Calculated properties

compound; space group; system; theory; result
silicon in germanium (001) strained by +1% and exposed to tellurium at Δμ = −0.2 eV; -; -; VASP (PBE); "surface energy σ 0.473 J/m²; distance to the nearest boundary in the phase diagram 0.37 eV; energy change upon segregation ΔE_seg -0.0772 eV"
orthorhombic GePb₂Pd₂; Pnnm; -; r2SCAN+rVV10; volume per atom 21.0 Å3/atom
triclinic HNi₄Y₄; P1; NM calculation; DFT-r2SCAN; "density 6.01 g/cc; cohesive energy of the solid 4.55 eV per atom; total DOS at the Fermi energy 0.573 per eV per atom"
tetragonal Hf₄NaPb₂Pt; I4/mcm; -; DFT-r2SCAN; net magnetic moment μ 0.04 Bohr magnetons per atom